First-principles data

monoclinic zirconium oxide in #14, N-Cl pair (N_O–Cl_O), charge -1, spin 1/2, on the O site with 4 Zr at a mean 2.21 Å and the O site with 3 Zr at a mean 2.09 Å, about C1 symmetry, nucleus: Cl with 3 Zr at 2.42 to 2.63 Å, 2 O at 2.63 to 2.69 Å and 1 N at 2.70 Å, part of the defect, 2.42 Å from the atom with the most spin / HSE06 / ³⁵Cl nuclear quadrupole coupling constant e²qQ/h 10.7 MHz / asymmetry parameter of the electric-field-gradient (EFG) tensor 0.75 / integrated spin magnetization in the atom's Voronoi volume 0.015 electrons / net p-electron spin within the atom's projector augmented-wave sphere -0.003 electrons / d-orbital spin population in the atom's PAW sphere 0.004 electrons
SiHCl2 on Si-terminated NbSi2(10-12) with 5.2 I atoms per nm² preadsorbed, A = 1.53 nm² / rev-vdW-DF2 / shortest Si(adsorbate)–Si(surface) bond length 2.38 Å / maximum Cl-Si bond length within the adsorbate 2.08 Å / r(Si–H) within the adsorbate 1.49 Å
4H-carborundum in #186, Sc-Be pair (Sc_Si–Be_Si), 4H polytype, charge 0, spin 1/2, on the quasi-cubic site of Si and the quasi-cubic site of Si, about C1 symmetry, nucleus: Si with 4 C at 1.85 to 1.90 Å, 4.01 Å from the atom with the most spin, mean of 2 alike / HSE06 (remark: the isotropic part lacks core polarization) / ²⁹Si principal hyperfine coupling constant (smallest in magnitude) -11.6 MHz / median-magnitude eigenvalue of A(²⁹Si) -11.8 MHz / largest-magnitude principal value of the ²⁹Si hyperfine tensor -16.3 MHz
rhodium aluminide in #221, random distribution of Ti on the Al sublattice, c = 6.1/100 per lattice site, or 12% relative to Al sites only / PBEsol / typical nearest-neighbour Ti–Ti separation 3.45 Å / typical interatomic distance from titanium to the closest aluminum atom 2.98 Å / typical interatomic distance from titanium to the closest rhodium atom 2.58 Å / typical nearest-neighbour Al–Al separation 2.97 Å / typical interatomic distance from aluminum to the closest rhodium atom 2.58 Å / typical nearest-neighbour Rh–Rh separation 2.97 Å
OsAl in Pm-3m, Cd migration by the vacancy mechanism, on Os's site, paired with a vacancy of Os / optB86b-vdW on r2SCAN geometries (remark: not checked against measurements) / impurity–vacancy binding energy (positive if attractive) 0.26 eV
clean Ta(110), ordered monolayer of the phosphonic acid C12H24F3O3P (R-PO(OH)2 → RPO3H* + ½ H2, R = 12,12,12-trifluorododecyl), molecules packed at 4.35 per nm², 1 to a cell / rev-vdW-DF2 / number of gauche defects in the tails 0 per cell / number of adsorbate–surface bonds averaged over the molecules 2 per molecule / mean d(O_mol–Ta_surf) 2.13 Å
wurtzite Al0.67Sc0.33N(0001) film sandwiched between N-terminated TiN(111) electrodes under short-circuit conditions, film thickness 8 cation planes, less abundant cation ordered in zigzag chains, rock-salt-structured TiN strained in-plane to match the film, atomically sharp interfaces, single-domain state / PBEsol in Quantum ESPRESSO on r2SCAN+rVV10 geometries (remark: not checked against measurements; the electrode is strained by up to 5.6%) / electric field across the film thickness (negative when opposing the polarisation) 0.1 MV/cm
α-cristobalite SiO2(101) with a single-silanol surface concentration of 4.9 × 10¹⁴ cm⁻², reaction O-GaCl2* + H2O → O-GaCl(OH)* + HCl (co-reactant's ligand exchange; following O-H* + GaCl3 → O-GaCl2* + HCl; the grafted Ga is bonded to one O and one OH of the surface), simulation cell of area 1.63 nm² / transition-state theory on RPBE//r2SCAN+rVV10 (remark: r2SCAN+rVV10 missed its lab check on barriers; a higher saddle may lie on the way) / log_10 k(400 °C) for barrier crossing by the adsorbed reactant (k in s⁻¹) 2.6
amorphous-phase LaAlO3, reaction Al-O + H2 → Al-H + H-O of one molecule with one Al-O bond, at one 1.78 Å bond picked for a low transition state, with the attacked Al bonded to 4 O, and the leaving O to 3 Al and 1 La at angles of 91°, 92° and 175° to the bond, at the transition state / r2SCAN+rVV10 (remark: a learned potential made the glass; the attacked bond doesn't fully break) / imaginary-mode wavenumber with the rest of the host held rigid 907 cm^-1 / Al(attacked)–O(leaving) distance 1.97 Å / Al–H attack distance (target atom to the attacking atom of the molecule) 1.81 Å / interatomic distance between the reacting molecule's attacking H and the migrating H 1.03 Å / d(O_leaving–H_transferred) 1.24 Å
the reaction HCHO* → HCO* + H* on Al/Cu-terminated η2-CuAl(001) (axes b < c < a) / harmonic transition-state theory on r2SCAN+rVV10//rev-vdW-DF2 (remark: the same calculation in rev-vdW-DF2 missed its lab check on barriers) / log10(kf/s⁻¹) at 200 °C 4.9 / log10(kf/s⁻¹) at 300 °C 6.3 / log10(kf/s⁻¹) at 400 °C 7.3 / log10 of the reverse rate coefficient in s⁻¹ per surface site at 300 °C, for unit coverages of the reacting species 11.4 / log₁₀ of the surface reaction probability per collision from the gas phase at 300 °C 0.0
β-Ga2O3 in C2/m, Al on Ga's site next to Li on Ga's site, charge 0, spin 1, on the Ga site with 4 O at a mean 1.84 Å and the Ga site with 6 O at a mean 2.00 Å, about C1 symmetry, nucleus: O with 3 Ga at 1.85 to 2.00 Å, 2.49 Å from the atom with the most spin / HSE06 / isotropic part of the ¹⁷O hyperfine tensor -16.5 MHz / A_dip(¹⁷O) (A∥ = A_iso + 2A_dip) -11.3 MHz / ¹⁷O quadrupolar coupling constant CQ 3.54 MHz / asymmetry parameter of the electric-field-gradient (EFG) tensor 0.09 / integrated spin magnetization in the atom's Voronoi volume 0.127 electrons / s-projected spin magnetization within the atom's PAW sphere 0.005 electrons
a-In-Ga-O (cation ratio In:Ga = 1:5), O atom (bonded to 3 Ga; 2.46 Å from the defect) at an O vacancy (charge 0; the missing O was bonded to 3 Ga; nearest metals Ga at 1.9 Å, Ga at 2.2 Å, Ga at 2.4 Å, Ga at 2.6 Å and Ga at 3.9 Å) / r2SCAN (remark: not checked against measurements; a learned potential made the glass; with the core hole its sign may differ) / O 1s binding energy shift in the initial-state approximation, relative to the O mean in the pristine film 0.07 eV / initial-state O 1s core-level binding energy shift relative to the same atom in the defect-free structure 0.73 eV
reaction 5 Mo(C6H6)2(g) + 3 SiH3CH3(g) → Mo5Si3(s) + 21/2 C6H6(g) + 15/2 H2(g) / ωB97M-V with measured sublimation enthalpies and rev-vdW-DF2's formation energy of the solid (remark: this method missed its lab check) / ΔH(298 K) of reaction -11.97 eV
β-trisilicon tetranitride, H-Mg pair (H_i–Mg_Si), N↑ − N↓ equivalent to 1 μB at q = 0 and 0 μB at q = -1, higher-lying local minimum at q = -1 / r2SCAN (remark: such values missed their lab check) / effective harmonic phonon energy of the q = 0 potential energy curve in the 0/-1 configuration coordinate diagram 57 meV / reorganization energy in charge state -1, from the optimized geometry of charge state 0 0.72 eV / S (q = -1, from the q = 0 geometry) 8.4 / effective harmonic phonon energy of the q = -1 potential energy curve in the 0/-1 configuration coordinate diagram 75 meV / full width at half maximum of the emission band at 0 K for electron capture at charge 0 0.63 eV
ligand redistribution SiH2I2(g) + Al(C2H5)3(g) → SiH2ICH2CH3(g) + Al(C2H5)2I(g) / r2SCAN-D4//ωB97X-D3(BJ) (remark: not checked against measurements) / reaction enthalpy ΔHr (298 K) -102.2 kJ mol⁻¹
aqueous [Cd(CH2N5)(OH)(H2O)4], distorted octahedral, singlet, ligand bound by 1 ring N; ligand, in any protonation state: 5-aminotetrazolate / B3LYP-D4/C-PCM with no outer waters / O–H bond length of the H with the most positive partial charge 0.971 Å / ZPE 421.0 kJ mol⁻¹ / cadmium coordination number (CN) 6